Crystal; Space group; System; Method; Remark; Equilibrium activation energy of diffusion by vacancies, from its most stable site [eV]
W; Pm-3n; dissolved Cu; optB86b-vdW on r2SCAN geometries; the same calculation in r2SCAN missed its lab check on differences between solutes; 6.32
Re; P63/mmc; Ru impurity; optB86b-vdW on r2SCAN geometries; the same calculation in r2SCAN missed its lab check on differences between solutes; 5.21
Rh; Fm-3m; Co impurity; r2SCAN; this method missed its lab check on differences between solutes; 3.46
Ru; P63/mmc; Na impurity; PBEsol on r2SCAN geometries; the same calculation in r2SCAN missed its lab check on differences between solutes; 4.84